Calculated properties

According to AM05, a film, in (001) orientation, of scandium vanadium antimonide ScVSb (about 13 Å thick (on the ordered crystal's own axes), with Zr for the outermost Sc) has a density of states within about 0.2 eV of the Fermi level of 0.848 states/eV per atom, a spin polarisation near the Fermi level of 2.39 % and a largest spin moment on one atom of 0.326 μB.

According to DFT (PBEsol), a (100)-oriented surface of monoclinic indium sulfide In2S3 (No. 11) (12.4 Å film) (remark: doubtful: the cells may differ in a second way, such as a distortion that only some of them made, so their differences needn't come from the stated change) has a surface energy of 0.41 J/m².

According to HSE06 hybrid DFT, neutral H at an interstitial site in orthorhombic intermetallic Mn2Zn5Ga (No. 55) (32-atom cell) has a density of states within about 0.4 eV of the Fermi level of 0.296 states/eV per atom, a spin polarisation near the Fermi level of -29.53 %, a net spin moment of the cell of 27.02 μB and a largest spin moment on one atom of 3.918 μB.

According to r²SCAN+D3(BJ), a neutral Se vacancy (site 6 of 9) in Pt5Se9Te (P3m1) (60-atom cell) has a density of states within about 0.4 eV of the Fermi level of 0.240 states/eV per atom.

According to TM, a (10-11)-oriented surface of trigonal calcium silver sulfide CaAg2S2 (No. 164) (9.5 Å film) (remark: doubtful: it includes the strain energy of another functional's geometry) has a surface energy of 0.46 J/m².

At the DFT-LDA level, rhombohedral calcium magnesium tin oxide CaMgSn2O6 (No. 146) (remark: doubtful: it includes the strain energy of another functional's geometry) shows an energy of mixing from CaSnO3 and MgSnO3 in the R-3 structure of 12.27 meV/atom.

According to DFT (PBEsol), trigonal hafnium zirconium boride HfZr2B6 (No. 162) has a density of states within about 0.4 eV of the Fermi level of 0.097 states/eV per atom.

According to PET-OMat-S (machine-learned potential), Bi replacing Sn in tetragonal intermetallic Rh3Sn (No. 139) (1 in 8) has a substitution energy of 1.37 eV.

According to HSE06 hybrid DFT, hexagonal intermetallic Hf3Co2Ga4 (No. 174) has a density of states within about 0.4 eV of the Fermi level of 0.338 states/eV per atom, a shear modulus (Hill average) of 74.94 GPa, a Young's modulus (Hill average) of 192.9 GPa, an elastic constant C11 of 242.2 GPa, an elastic constant C12 of 85.62 GPa and an elastic constant C13 of 127.6 GPa.

According to r2SCAN meta-GGA, a (100)-oriented surface of tetragonal tungsten chromium boride WCrB2 (No. 109) (6.0 Å film) has a density of states within about 0.2 eV of the Fermi level of 0.632 states/eV per atom.

At the vdW-DF-cx level, a (11-20)-oriented surface of rhombohedral zirconium zinc nitride Zr2ZnN (No. 166) (6.5 Å film) (remark: doubtful: it includes the strain energy of another functional's geometry) shows a surface energy of 2.32 J/m².

At the r²SCAN+rVV10 level, Nb replacing vanadium (site 2 of 3) in rhombohedral vanadium ruthenium nickel silicide V3RuNi3Si5 (No. 160) (1 in 9) (remark: doubtful: it includes the strain energy of another functional's geometry) shows a substitution energy of 0.00 eV.

At the DFT-LDA level, In replacing Tl in monoclinic TlHCl2 (No. 11) (1 in 8) (remark: doubtful: it includes the strain energy of another functional's geometry) shows a substitution energy of 0.39 eV.

According to r2SCAN meta-GGA, a neutral P vacancy (4-fold site) in LiAuP2 (Cc) (32-atom cell, from the pure elements) (remark: doubtful: it includes the strain energy of another functional's geometry) has a formation energy of 2.16 eV.

According to HSE06+D3, a nanosheet of hexagonal vanadium selenide VSe2 (No. 187) (1 layer) has a largest spin moment on one atom of 1.213 μB.

According to DFT (PBEsol), a neutral Rh-on-Ir antisite in TaMnIrRh (I-4m2) (32-atom cell, from the pure elements) has a formation energy of 0.19 eV.